Computed values

When CaMg5Bi4 (P-3m1, no. 164) is calculated with r²SCAN+rVV10, the density is 5.78 g/cm³, the energy above competing phases is 1 meV/atom and the cohesive energy is 2.65 eV/atom.
We ran r2SCAN meta-GGA on LiTa3B8 (P6/mmm, no. 191) and found that its density is 9.58 g/cm³, its energy above competing phases is 62 meV/atom, its cohesive energy is 6.86 eV/atom and its states at Fermi level is 0.21 per eV per atom.
We ran rev-vdW-DF2 on Mg2Al2S5 (P-3m1, no. 164) and found that its density is 2.43 g/cm³ and its energy above competing phases is 33 meV/atom.
We ran vdW-DF-cx on Ba7LaRh3 (Cm, no. 8) and found that its density is 5.03 g/cm³, its energy above competing phases is 57 meV/atom and its states at Fermi level is 0.70 per eV per atom.
When CdFe2O4 spinel ferrite is calculated with r2SCAN meta-GGA, the density is 5.79 g/cm³, the energy above competing phases is 46 meV/atom and the cohesive energy is 4.63 eV/atom. Experimentally, CdFe2O4 (Fd-3m) has a density of 5.76 g/cm³ (spinel, X-ray density).
We ran r2SCAN meta-GGA on hexagonal Mn5Si3 (P63/mcm) and found that its density is 5.90 g/cm³, its energy above competing phases is -61 meV/atom, its cohesive energy is 4.14 eV/atom and its states at Fermi level is 0.35 per eV per atom. Measurements on it find a density of 6.02 g/cm³ (X-ray).
When Zr3IrN (Cmcm, no. 63) is calculated with r²SCAN+rVV10, the density is 9.48 g/cm³, the energy above competing phases is -14 meV/atom, the cohesive energy is 7.36 eV/atom and the states at Fermi level is 0.49 per eV per atom.
We ran r²SCAN+rVV10 on ThNCl (P4/nmm) and found that its density is 8.10 g/cm³, its energy above competing phases is -327 meV/atom and its cohesive energy is 6.67 eV/atom.
We ran r2SCAN meta-GGA on Re3Co (P63/mmc, no. 194) and found that its density is 18.93 g/cm³, its energy above competing phases is -9 meV/atom, its cohesive energy is 6.85 eV/atom and its states at Fermi level is 0.68 per eV per atom.
When Er3ScS6 (P21/m, no. 11) is calculated with r²SCAN+rVV10, the density is 5.74 g/cm³ and the energy above competing phases is -2 meV/atom.
We ran optB86b-vdW on ZrNI (R-3m) and found that its density is 6.12 g/cm³ and its energy above competing phases is -116 meV/atom. In the lab, ZrNI (FeOCl type, Pmmn) shows a density of 5.31 g/cm³ (X-ray density, X-ray powder diffraction).
We ran vdW-DF3-opt2 on Y4N3 (R-3m, no. 166) and found that its density is 5.53 g/cm³, its energy above competing phases is 7 meV/atom and its states at Fermi level is 0.21 per eV per atom.